Simulation summary

Task: estimate the rev-vdW-DF2 result for cyclo[C(CHCH₂)CHCHCHCH]* + * → cyclo[C(CHCH)CHCHCHCH]* + H* over Rh(111) (remark: this method missed its lab check).
Answer: activation barrier relative to the adsorbed reactant 0.54 eV

Task: estimate the rev-vdW-DF2 result for loss of a C atom from CCN* to the Ru(101̄5) surface, leaving CN* + C* (remark: this method missed its lab check).
Answer: activation barrier relative to the adsorbed reactant 1.10 eV

Task: estimate the optB88-vdW//rev-vdW-DF2 result for the reaction Al(C2H5)3* → Al(C2H5)2* + C2H5* on Al-terminated Al3Ti(110) precovered with 6.4 I per nm² (1.4 nm² cell) (remark: the same calculation in rev-vdW-DF2 missed its lab check on clean surfaces' barriers; the barrier may be too high, as the path starts above the reactants' lowest state).
Answer: activation barrier relative to the adsorbed reactant 2.14 eV and ETS − E(gas-phase reactant) 1.21 eV

Task: estimate the r2SCAN+rVV10//rev-vdW-DF2 result for the reaction HCl* → Cl* + H* on Mo(110) precovered with 8.0 Cl per nm² (1.12 nm² cell) (remark: the same calculation in rev-vdW-DF2 missed its lab check on clean surfaces' barriers; the layer rearranges into a higher form than its reference, and a lower one may exist; the saddle is mainly another motion than the bond's breaking).
Answer: activation barrier relative to the adsorbed reactant 0.49 eV and reverse barrier height, Eb,rev, from products at infinite separation on the surface 2.05 eV

Q: What does rev-vdW-DF2 give for loss of a C atom from CC(CF₃)O* to the Ir(111) surface, leaving CF₃CO* + C* (remark: this method missed its lab check)?
A: The activation barrier relative to the adsorbed reactant is 0.64 eV.

Q: What does optB88-vdW//rev-vdW-DF2 give for the elementary step CH₂OH* → CHOH* + H* at the Al/Sc-terminated (111) surface of Al₃Sc (remark: the same calculation in rev-vdW-DF2 missed its lab check)?
A: The activation barrier relative to the adsorbed reactant is 1.24 eV.

Q: What does optB88-vdW//rev-vdW-DF2 give for the reaction OOH* → OH* + O* on W(110) (remark: the same calculation in rev-vdW-DF2 missed its lab check; the saddle is mainly another motion than the bond's breaking)?
A: The activation barrier relative to the adsorbed reactant is 0.00 eV.

Task: estimate the r2SCAN+rVV10//rev-vdW-DF2 result for CH₃C_ads → CH₃_ads + C_ads on Mo₂N(001) (β phase, Mo/N surface termination) (remark: the same calculation in rev-vdW-DF2 missed its lab check).
Answer: activation barrier relative to the adsorbed reactant 0.83 eV

Q: What does RPBE//rev-vdW-DF2 give for surface decomposition of SiHCl₃* to SiCl₃* + H* on the Si termination of tetragonal-phase MoSi₂(112) (remark: the reactant is unbound in this method, so this means little)?
A: The activation barrier relative to the adsorbed reactant is 0.67 eV.

Q: What does RPBE//rev-vdW-DF2 give for scission of surface-bound CHCCHCC into surface-bound CHCC and CHC on the Al/Co termination of CoAl(110)?
A: The activation barrier relative to the adsorbed reactant is 1.71 eV.

Q: What does rev-vdW-DF2 give for Ta(NH)F₃* decomposition to TaF₃* and NH* over the N-terminated (101̄1) facet of epsilon-TaN (remark: this method missed its lab check; the saddle has no imaginary mode on a rigid slab)?
A: The activation barrier relative to the adsorbed reactant is 0.68 eV.

Task: estimate the RPBE//rev-vdW-DF2 result for the reaction N2* → 2 N* on Ru/Si-terminated CsCl-type RuSi(110) (remark: a much lower path may exist).
Answer: activation barrier relative to the adsorbed reactant 3.06 eV and ETS − E(gas-phase reactant) 2.93 eV

Q: What does RPBE//rev-vdW-DF2 give for the decomposition of surface-bound CF₂C(O)CHC(CF₃)O to surface-bound CF₂C(O)CHC(CF₂)O and fluorine adatom on Cu(111)?
A: The activation barrier relative to the adsorbed reactant is 1.07 eV.

Q: What does rev-vdW-DF2 give for Cl loss from SiCl₂N(CH₃)₂* to give SiClN(CH₃)₂* and Cl* on Si-terminated C49-TiSi₂(021) (a axis shortest, b axis longest) (remark: this method missed its lab check; the barrier may be too low, as DFT didn't follow the whole path)?
A: The activation barrier relative to the adsorbed reactant is 0.10 eV.

Q: What does rev-vdW-DF2 give for the surface reaction SiCl₂F* → SiCl₂* + F* on the Ni-terminated δ-Ni₂Si(100) surface (axes b < a < c) (remark: this method missed its lab check)?
A: The activation barrier relative to the adsorbed reactant is 1.10 eV.

Q: What does r2SCAN+rVV10//rev-vdW-DF2 give for the elementary step Ti(NH₂)* → Ti(NH)* + H* at the N/Ti-terminated (100) surface of TiN (remark: the same calculation in rev-vdW-DF2 missed its lab check; the barrier may be too low, as DFT didn't follow the whole path)?
A: The activation barrier relative to the adsorbed reactant is 0.92 eV.